Calculated properties

With LAK on r2SCAN geometries, we obtain for an O atom (neighbours Ga at 1.81 Å (which has 4 O), Ga at 1.88 Å (4 O), In at 2.18 Å (4 O); 3.3 Å from the defect) at an O vacancy holding one H (charge 0; as H on metal; the missing O was bonded to 2 In and 1 Zn; nearest metals In at 1.9 Å, In at 2.3 Å, Zn at 2.4 Å, In at 3.2 Å and Zn at 3.3 Å) in low-density a-InGaZnO4 (ρ = 5.53 g/cm³) (remark: not checked against measurements; a learned potential made the glass; this form is never the stable one in HSE06) an isotropic ¹⁷O hyperfine coupling of -58.2 MHz, a principal ¹⁷O hyperfine value (smallest in size) of -51.5 MHz, a principal ¹⁷O hyperfine value (middle in size) of -51.6 MHz and a principal ¹⁷O hyperfine value (largest in size) of -71.4 MHz.
With LAK on r2SCAN geometries, we obtain for an O atom (neighbours Ga at 1.90 Å (which has 4 O), Zn at 1.96 Å (3 O), Zn at 1.99 Å (3 O), Zn at 2.00 Å (4 O); 2.55 Å from the defect) at an O vacancy (charge +1; the missing O was bonded to 1 Ga and 3 Zn; nearest metals Zn at 1.9 Å, Zn at 1.9 Å, Ga at 2.0 Å, Zn at 2.1 Å and Zn at 3.7 Å) in amorphous Ga-Zn-O with Ga:Zn = 1:1 (remark: not checked against measurements; a learned potential made the glass; this form is never the stable one in HSE06) an isotropic ¹⁷O hyperfine coupling of -63.4 MHz, a principal ¹⁷O hyperfine value (smallest in size) of -53.1 MHz, a principal ¹⁷O hyperfine value (middle in size) of -53.5 MHz and a principal ¹⁷O hyperfine value (largest in size) of -83.7 MHz.
Calculations on an O atom (neighbours Ga at 1.85 Å (which has 4 O), Zn at 2.07 Å (5 O), In at 2.09 Å (5 O); 2.71 Å from the defect) at an O vacancy (charge +1; the missing O was bonded to 2 In, 1 Ga and 1 Zn; nearest metals In at 2.1 Å, Zn at 2.2 Å, In at 2.4 Å, Ga at 3.0 Å and Zn at 3.1 Å) in amorphous In-Ga-Zn oxide (In:Ga:Zn = 1:3:2) with HSE06 on r2SCAN geometries (remark: not checked against measurements; a learned potential made the glass; this form is never the stable one in HSE06) yield an isotropic ¹⁷O hyperfine coupling of -89.0 MHz, a principal ¹⁷O hyperfine value (smallest in size) of -80.0 MHz, a principal ¹⁷O hyperfine value (middle in size) of -81.0 MHz and a principal ¹⁷O hyperfine value (largest in size) of -107 MHz.
With DFT (r2SCAN), we obtain for an O atom (neighbours Ga at 1.88 Å (which has 4 O), Ga at 1.89 Å (3 O), Ga at 1.92 Å (4 O); 3.13 Å from the defect) at an O vacancy (charge +1; the missing O was bonded to 3 Ga; nearest metals Ga at 1.8 Å, Ga at 1.8 Å, Ga at 2.6 Å, Ga at 3.5 Å and Ga at 3.5 Å) in amorphous Ga-Zn-O with Ga:Zn = 2:1 (remark: not checked against measurements; a learned potential made the glass; this form is never the stable one in HSE06) an isotropic ¹⁷O hyperfine coupling of -58.2 MHz, a principal ¹⁷O hyperfine value (smallest in size) of -46.1 MHz, a principal ¹⁷O hyperfine value (middle in size) of -46.6 MHz and a principal ¹⁷O hyperfine value (largest in size) of -81.9 MHz.